Calculated properties

1. CoKCs2C6N6 (Fm-3m): PBEsol (remark: doubtful) reciprocal of the direction-averaged inverse hole effective mass 6.222 m0
2. Zn5MgSe2Te4 (P3m1), (0001) biaxial strain, ε = +2.4%: GLLB-SC reciprocal of the direction-averaged inverse hole effective mass 0.311 m0